We ran LDA on perovskite-type SrTiO$_{3}$ ((001) film, -0.5% epitaxial strain, I4/mcm phase, pseudocubic a ≤ b, monodomain, at constant strain and T = 0 K) (remark: the same calculation in r2SCAN+rVV10 missed its lab check; a very soft mode makes the permittivity uncertain normal to the film; functionals disagree over twofold along one direction; functionals disagree on whether it's polar; omits the quantum motion that keeps real SrTiO3 non-polar) and found that its min. principal dielectric constant (static) is 425, its middle eigenvalue of the static dielectric tensor is 425 and its maximum principal static relative permittivity is 940.
We ran PBEsol on perovskite SrTiO3 with 1 Zn for Ti and 2 Nb for Ti in 8 formula units (lowest arrangement found, stress-free, space group P1, pseudocubic axes a ≤ b ≤ c, single domain at 0 K and fixed strain) (remark: the same calculation in r2SCAN+rVV10 missed its lab check; a very soft mode makes the permittivity uncertain along one axis; functionals give different space groups; the cell is polar, so this may be a frozen ferroelectric's response; omits the quantum motion that keeps real SrTiO3 non-polar) and found that its min. principal dielectric constant (static) is 102, its middle eigenvalue of the static dielectric tensor is 270 and its maximum principal static relative permittivity is 407.
We ran r²SCAN+rVV10 with PBEsol's Born charges and ε∞ on rock-salt MgO with 4 Sr for Mg in 16 formula units (one quasi-random cell, stress-free, space group P1, pseudocubic axes a ≤ b ≤ c, single domain at 0 K and fixed strain) (remark: this method missed its lab check; the cell is polar, so this may be a frozen ferroelectric's response; r2SCAN+rVV10 misses the rise in permittivity seen in real (Be,Mg)O films) and found that its min. principal dielectric constant (static) is 22.3, its middle eigenvalue of the static dielectric tensor is 38.5 and its maximum principal static relative permittivity is 44.9.
When rutile TiO2 with 1 Al for Ti and 1 F for O in 8 formula units (lowest arrangement found, (110) film at -2% biaxial strain, space group Cm, the ideal rutile cell's axes a ≤ b, single domain at 0 K and fixed strain) is calculated with LDA (remark: the same calculation in r2SCAN+rVV10 missed its lab check; the cell is polar, so this may be a frozen ferroelectric's response; undoped rutile TiO2 comes out much too soft), the min. principal dielectric constant (static) is 35.2, the middle eigenvalue of the static dielectric tensor is 47.8 and the maximum principal static relative permittivity is 83.6.
We ran LDA on rutile-phase TiO$_{2}$ ((101) film strained 25% of the way to the lattice of WO2, space group P21/c, the ideal rutile cell's axes, single domain at 0 K and fixed strain) (remark: the same calculation in r2SCAN+rVV10 missed its lab check; its symmetry isn't settled; undoped rutile TiO2 comes out much too soft) and found that its min. principal dielectric constant (static) is 252, its middle eigenvalue of the static dielectric tensor is 416 and its maximum principal static relative permittivity is 880.
We ran r²SCAN+rVV10 with PBEsol's Born charges and ε∞ on perovskite-type LaLuO$_{3}$ (Pnma, relaxed to zero stress, pseudocubic a ≤ b ≤ c, monodomain, T = 0 K, strain held fixed) and found that its min. principal dielectric constant (static) is 25.9, its middle eigenvalue of the static dielectric tensor is 29.0 and its maximum principal static relative permittivity is 32.4.
We ran LDA on RP-phase Sr$_{3}$Ti$_{2}$O$_{7}$ co-doped with 2 K at the Sr site and 2 Ta at the Ti site per 2 f.u. (lowest arrangement found, stress-free, space group C2, the ideal Ruddlesden-Popper cell's axes a ≤ b, single domain at 0 K and fixed strain) (remark: the same calculation in r2SCAN+rVV10 missed its lab check; a very soft mode makes the permittivity uncertain along one axis) and found that its min. principal dielectric constant (static) is 14.8, its middle eigenvalue of the static dielectric tensor is 90.8 and its maximum principal static relative permittivity is 99.4.
We ran r²SCAN+rVV10 with PBEsol's Born charges and ε∞ on anatase-phase TiO$_{2}$ ((112) thin film, +0.5% in-plane biaxial strain, C2/c, ideal anatase setting with a ≤ b, single domain, clamped cell, 0 K) (remark: this method missed its lab check) and found that its min. principal dielectric constant (static) is 28.0, its middle eigenvalue of the static dielectric tensor is 58.2 and its maximum principal static relative permittivity is 60.4.
We ran r²SCAN+rVV10 with PBEsol's Born charges and ε∞ on perovskite-type SrTiO$_{3}$ co-doped on the Sr sublattice with 1 La and 1 Li per 8 formula units (lowest arrangement found, stress-free, space group Amm2, pseudocubic axes a ≤ b ≤ c, single domain at 0 K and fixed strain) (remark: this method missed its lab check; the cell is polar, so this may be a frozen ferroelectric's response; omits the quantum motion that keeps real SrTiO3 non-polar) and found that its min. principal dielectric constant (static) is 49.0, its middle eigenvalue of the static dielectric tensor is 84.1 and its maximum principal static relative permittivity is 147.
We ran r²SCAN+rVV10 with PBEsol's Born charges and ε∞ on rutile TiO2 with 2 Er for Ti and 1 O vacancy in 12 formula units (lowest arrangement found, stress-free, space group Pm, the ideal rutile cell's axes a ≤ b, single domain at 0 K and fixed strain) (remark: this method missed its lab check; the rutile cell can't hold a distortion that may lower it; a very soft mode makes the permittivity uncertain along one axis; functionals disagree on whether it's polar; the cell is polar, so this may be a frozen ferroelectric's response; its symmetry isn't settled; undoped rutile TiO2 comes out much too soft) and found that its min. principal dielectric constant (static) is 23.2, its middle eigenvalue of the static dielectric tensor is 50.2 and its maximum principal static relative permittivity is 140.
When a rock-salt MgO supercell with 2 of its 16 Mg atoms replaced by Be (one quasi-random cell, (111) film at 0% biaxial strain, space group Cm, pseudocubic axes a ≤ b ≤ c, single domain at 0 K and fixed strain) is calculated with r²SCAN+rVV10 with PBEsol's Born charges and ε∞ (remark: this method missed its lab check; r2SCAN+rVV10 misses the rise in permittivity seen in real (Be,Mg)O films), the min. principal dielectric constant (static) is 9.14, the middle eigenvalue of the static dielectric tensor is 9.75 and the maximum principal static relative permittivity is 10.2.
We ran r²SCAN+rVV10 with PBEsol's Born charges and ε∞ on oxygen-deficient Al-doped rutile TiO$_{2}$ (2 Ti-site Al and 1 O vacancy in 8 f.u.) (most stable of the configurations considered, (110) layer coherent with RuO$_{2}$, sp. gr. Cm, a ≤ b (ideal rutile axes), single domain at 0 K, cell shape and volume fixed) (remark: this method missed its lab check; the cell is polar, so this may be a frozen ferroelectric's response; undoped rutile TiO2 comes out much too soft) and found that its min. principal dielectric constant (static) is 29.0, its middle eigenvalue of the static dielectric tensor is 32.2 and its maximum principal static relative permittivity is 65.6.
We ran LDA on a perovskite CaTiO$_{3}$ supercell of 8 formula units with 2 Ti replaced by Al and 1 O removed (lowest-energy config. found, stress = 0, SG P1, pseudocubic a ≤ b ≤ c, single domain, 0 K, const. strain) (remark: the same calculation in r2SCAN+rVV10 missed its lab check; the cell is polar, so this may be a frozen ferroelectric's response; r2SCAN+rVV10 overestimates undoped CaTiO3's permittivity) and found that its min. principal dielectric constant (static) is 50.5, its middle eigenvalue of the static dielectric tensor is 62.5 and its maximum principal static relative permittivity is 149.
We ran LDA on anatase TiO2 with 2 Al for Ti and 1 O vacancy in 8 formula units (lowest arrangement found, stress-free, space group P-1, the ideal anatase cell's axes a ≤ b, single domain at 0 K and fixed strain) (remark: the same calculation in r2SCAN+rVV10 missed its lab check; the anatase cell is partly reconstructed; a lower form of the anatase cell exists; its symmetry isn't settled) and found that its min. principal dielectric constant (static) is 14.9, its middle eigenvalue of the static dielectric tensor is 19.2 and its maximum principal static relative permittivity is 21.9.
When a periodically repeated stack of (100)-oriented TiO$_{2}$ and HfO$_{2}$ layers on a common anatase lattice (1 and 1 cation planes in turn, stress-free, space group P21/m, the ideal anatase cell's axes, single domain at 0 K and fixed strain) is calculated with r²SCAN+rVV10 with PBEsol's Born charges and ε∞ (remark: this method missed its lab check), the min. principal dielectric constant (static) is 12.4, the middle eigenvalue of the static dielectric tensor is 27.1 and the maximum principal static relative permittivity is 46.0.
We ran PBEsol on oxygen-deficient Sc-doped rutile TiO$_{2}$ (2 Ti-site Sc and 1 O vacancy in 8 f.u.) (MoO$_{2}$-clamped (101) epitaxial film, most stable arrangement identified, space group P1, ideal rutile axis convention, fixed-strain monodomain values at 0 K) (remark: the same calculation in r2SCAN+rVV10 missed its lab check; undoped rutile TiO2 comes out much too soft) and found that its min. principal dielectric constant (static) is 18.1, its middle eigenvalue of the static dielectric tensor is 40.1 and its maximum principal static relative permittivity is 78.5.